1. GaN (P6_3mc, hexagonal), Ni interstitial at the perfect 1/3⟨11-20⟩(0001) screw dislocation, Burgers vector 1/3⟨11-20⟩, line along ⟨11-20⟩, core structure: shuffle set, in the middle of a six-membered ring, one defect per 12.7 Å of line: r2SCAN d_min(Ni–X) in bulk, X = any neighboring atom, charge state +1 1.84 Å, net charge on the nickel atom from Löwdin population analysis, for the bulk defect with total charge +1 0.88 e, Hirshfeld magnetic moment of Ni in the bulk in charge state +1 0.73 μ_B
2. interstitially incorporated Ni in amorphous Y2Si2O7, for q = -1, averaged over cells with only the lowest-energy site of each counted: r2SCAN (remark: this method missed its lab check; a learned potential made the glass) first-neighbour distance of the Ni atom 1.96 Å
3. an extra Ni atom in organosilicate glass (SiCOH) with CH2 as a quarter of its bridges, charge +2, mean over cells' lowest sites: r2SCAN (remark: this method missed its lab check; the glass is a bond-switching model) first-neighbour distance of the Ni atom 1.97 Å
4. an extra Ni atom in amorphous TiSi2O6, charge +3, mean over cells' lowest sites: r2SCAN (remark: this method missed its lab check; a learned potential made the glass; charge or spin leaves the guest in some cells; an electronic state is unsure) first-neighbour distance of the Ni atom 1.88 Å
5. interstitially incorporated Ni in amorphous GeO2, for q = 0, averaged over cells with only the lowest-energy site of each counted: r2SCAN (remark: this method missed its lab check; a learned potential made the glass) first-neighbour distance of the Ni atom 1.86 Å